compound & symmetry & system & functional & remark & result \\
\hline
3C-carborundum & - & substitutional H impurity at the C site (H_C), 1×10²⁰ cm⁻³ defects in the +1 charge state, H displaced on relaxation into an interstitial–vacancy-like pair, without phonon–carrier scattering & r2SCAN + T-matrix and Boltzmann transport & this method missed its lab check on dopants that give free carriers; the defect's scattering is probably a little low & mean defect scattering rate of 2 THz phonons 1.6 ns⁻¹; mean defect scattering rate of 3 THz phonons 15 ns⁻¹; mean defect scattering rate of 4 THz phonons 130 ns⁻¹; mean defect scattering rate of 6 THz phonons 150 ns⁻¹; mean defect scattering rate of 8 THz phonons 140 ns⁻¹; mean defect scattering rate of 12 THz phonons 100 ns⁻¹ \\
β-gallium sesquioxide & C2/m & gallium vacancies, octahedral Ga site, -3 charge state, free-carrier scattering neglected, defect concentration 1×10²⁰ cm⁻³ & r2SCAN + T-matrix and Boltzmann transport & this method missed its lab check on dopants that give free carriers; the defect's scattering is probably a little low; the longest shear waves are probably too slow; a lower structure may have been missed; this charge state may not be the stable one & mean defect scattering rate of 1 THz phonons 1.4 ns⁻¹ \\